We ran r²SCAN+D3(BJ) on an isolated sheet of Sn2GeSe6 in No. 12 (layer count 2) and found that its mean nearest-neighbour (NN) spacing is 2.628 Å, its thickness between the outermost atoms is 9.396 Å and its average interlayer spacing is 6.193 Å.
When the (11-20) surface of Mg2BeCd2Te5 in No. 160 (slab thickness = 9.0 Å) is calculated with PBE, the mean nearest-neighbour (NN) spacing is 2.683 Å, the separation of the film's two opposite outermost atomic planes is 7.584 Å and the shortest interatomic distance d_min is 2.390 Å.
We ran PBEsol on the (11-20) surface of Ga2NAs in P3m1 (3.6 Å film) and found that its mean nearest-neighbour (NN) spacing is 1.982 Å, its separation of the film's two opposite outermost atomic planes is 2.901 Å and its shortest interatomic distance d_min is 1.842 Å.
When the (010) surface of InGaPAs in No. 8 (slab thickness = 4.1 Å) is calculated with PBE, the mean nearest-neighbour (NN) spacing is 2.411 Å, the separation of the film's two opposite outermost atomic planes is 2.606 Å and the shortest interatomic distance d_min is 2.312 Å.
When an isolated sheet of ordered In0.75Ga0.25Se in No. 8 (1-layer) is calculated with PBE+D3(BJ), the mean nearest-neighbour (NN) spacing is 2.589 Å, the thickness between the outermost atoms is 5.375 Å, the lattice parameter a is 3.957 Å and the unit-cell parameter b is 6.867 Å.
We ran PBE+D3(BJ) on an isolated sheet of 1T-SnSe2 (layer count 3) and found that its mean nearest-neighbour (NN) spacing is 2.729 Å, its thickness between the outermost atoms is 15.23 Å and its average interlayer spacing is 6.021 Å.
We ran PBE on the (100) surface of SnSi2CGe2 in No. 44 (slab thickness = 3.8 Å) and found that its mean nearest-neighbour (NN) spacing is 2.057 Å, its separation of the film's two opposite outermost atomic planes is 3.030 Å and its shortest interatomic distance d_min is 1.813 Å.
We ran PBEsol on the (11-20) surface of Cd2NF in No. 166 (slab thickness = 3.5 Å) and found that its mean nearest-neighbour (NN) spacing is 2.210 Å, its separation of the film's two opposite outermost atomic planes is 1.633 Å and its shortest interatomic distance d_min is 2.181 Å.
We ran PBEsol on a (100)-oriented slab of RuO2 (approximately 9 Å thick, with S on the outermost O sites) and found that its mean nearest-neighbour (NN) spacing is 1.970 Å, its thickness between the outermost atoms is 10.01 Å and its nearest-neighbour separation between a substitutional atom and the host film is 2.254 Å.
We ran PBEsol on a (0001)-oriented slab of Cu3Sn (approximately 8 Å thick, with Rh on the outermost Sn sites) and found that its mean nearest-neighbour (NN) spacing is 2.569 Å, its thickness between the outermost atoms is 6.310 Å and its nearest-neighbour separation between a substitutional atom and the host film is 2.562 Å.
We ran PBEsol on the (11-20) surface of AsP in No. 160 (slab thickness = 21.8 Å) and found that its mean nearest-neighbour (NN) spacing is 2.370 Å, its separation of the film's two opposite outermost atomic planes is 19.91 Å and its shortest interatomic distance d_min is 2.291 Å.
We ran rev-vdW-DF2 on an isolated sheet of CrPI in No. 160 (layer count 4) and found that its mean nearest-neighbour (NN) spacing is 2.502 Å, its thickness between the outermost atoms is 21.57 Å and its average interlayer spacing is 6.163 Å.
We ran PBEsol on the (100) surface of Ni2Cu in No. 139 (slab thickness = 6.2 Å) and found that its mean nearest-neighbour (NN) spacing is 2.386 Å, its separation of the film's two opposite outermost atomic planes is 4.928 Å and its shortest interatomic distance d_min is 2.349 Å.
When a (110) film of PdIn (about 14 Å thick, with Al for the outermost In) is calculated with PBEsol, the mean nearest-neighbour (NN) spacing is 2.705 Å, the thickness between the outermost atoms is 11.15 Å and the nearest-neighbour separation between a substitutional atom and the host film is 2.626 Å.
When the (11-20) surface of RuCuAl4 in No. 166 (slab thickness = 4.0 Å) is calculated with LDA, the mean nearest-neighbour (NN) spacing is 2.410 Å, the separation of the film's two opposite outermost atomic planes is 2.005 Å and the shortest interatomic distance d_min is 2.374 Å.
We ran PBE on the (11-20) surface of ScAlO3 in R3c (10.2 Å film) and found that its mean nearest-neighbour (NN) spacing is 1.903 Å, its separation of the film's two opposite outermost atomic planes is 9.307 Å and its shortest interatomic distance d_min is 1.819 Å.
We ran PBEsol on the (010) surface of ordered Sb2Se1.5Te1.5 in No. 12 (slab thickness = 4.1 Å) and found that its mean nearest-neighbour (NN) spacing is 2.642 Å, its separation of the film's two opposite outermost atomic planes is 4.376 Å and its shortest interatomic distance d_min is 2.549 Å.
We ran r²SCAN on the (010) surface of Lu2AlGaB8 in No. 38 (slab thickness = 9.2 Å) and found that its mean nearest-neighbour (NN) spacing is 1.961 Å, its separation of the film's two opposite outermost atomic planes is 8.167 Å and its shortest interatomic distance d_min is 1.703 Å.
When the (110) surface of D03 Mg3La (slab thickness = 5.3 Å) is calculated with PBEsol, the mean nearest-neighbour (NN) spacing is 3.199 Å, the separation of the film's two opposite outermost atomic planes is 3.504 Å and the shortest interatomic distance d_min is 3.175 Å.
We ran r²SCAN on the (010) surface of ordered PdSi0.5Ge0.5 in No. 26 (slab thickness = 18.5 Å) and found that its mean nearest-neighbour (NN) spacing is 2.451 Å, its separation of the film's two opposite outermost atomic planes is 17.42 Å and its shortest interatomic distance d_min is 2.361 Å.
When the (001) surface of rock-salt CdO (slab thickness = 9.4 Å) is calculated with r²SCAN, the mean nearest-neighbour (NN) spacing is 2.344 Å, the separation of the film's two opposite outermost atomic planes is 7.059 Å and the shortest interatomic distance d_min is 2.337 Å.
When the (110) surface of Co2ZnSn in No. 123 (slab thickness = 8.6 Å) is calculated with PBEsol, the mean nearest-neighbour (NN) spacing is 2.499 Å, the separation of the film's two opposite outermost atomic planes is 7.007 Å and the shortest interatomic distance d_min is 2.455 Å.
When an isolated sheet of NbS2 in No. 186 (layer count 3) is calculated with PBE+D3(BJ), the mean nearest-neighbour (NN) spacing is 2.468 Å, the thickness between the outermost atoms is 14.84 Å and the average interlayer spacing is 5.865 Å.
When the (010) surface of Ge2BiSbTe5 in No. 8 (slab thickness = 12.1 Å) is calculated with r²SCAN, the mean nearest-neighbour (NN) spacing is 2.793 Å, the separation of the film's two opposite outermost atomic planes is 9.757 Å and the shortest interatomic distance d_min is 2.720 Å.
We ran PBE on a (100) film of SiO2 (about 13 Å thick, with Se for the outermost O) and found that its mean nearest-neighbour (NN) spacing is 1.845 Å, its thickness between the outermost atoms is 13.96 Å and its nearest-neighbour separation between a substitutional atom and the host film is 2.387 Å.
We ran PBE on the (001) surface of ZrTiO4 in P2/c (10.3 Å film) and found that its mean nearest-neighbour (NN) spacing is 1.936 Å, its separation of the film's two opposite outermost atomic planes is 8.766 Å and its shortest interatomic distance d_min is 1.785 Å.
When the (100) surface of TiPtSi2 in No. 31 (slab thickness = 3.5 Å) is calculated with PBEsol, the mean nearest-neighbour (NN) spacing is 2.391 Å, the separation of the film's two opposite outermost atomic planes is 1.919 Å and the shortest interatomic distance d_min is 2.354 Å.
When the (100) surface of Mg4PdZn in No. 12 (slab thickness = 20.1 Å) is calculated with PBE, the mean nearest-neighbour (NN) spacing is 2.767 Å, the separation of the film's two opposite outermost atomic planes is 18.18 Å and the shortest interatomic distance d_min is 2.735 Å.
We ran PBEsol on the (001) surface of SnOS in No. 198 (slab thickness = 5.7 Å) and found that its mean nearest-neighbour (NN) spacing is 2.166 Å, its separation of the film's two opposite outermost atomic planes is 4.895 Å and its shortest interatomic distance d_min is 2.054 Å.
We ran PBEsol on the (11-20) surface of alpha-LiAlO2 (slab thickness = 9.8 Å) and found that its mean nearest-neighbour (NN) spacing is 1.891 Å, its separation of the film's two opposite outermost atomic planes is 8.433 Å and its shortest interatomic distance d_min is 1.768 Å.
When the (010) surface of marcasite-type FeP2 in Pnnm (8.4 Å film) is calculated with PBEsol (remark: doubtful), the mean nearest-neighbour (NN) spacing is 2.188 Å, the separation of the film's two opposite outermost atomic planes is 7.209 Å and the shortest interatomic distance d_min is 2.118 Å.
We ran PBE on the (0001) surface of quartz-type GeO2 (slab thickness = 9.6 Å) and found that its mean nearest-neighbour (NN) spacing is 1.757 Å, its separation of the film's two opposite outermost atomic planes is 7.153 Å and its shortest interatomic distance d_min is 1.748 Å.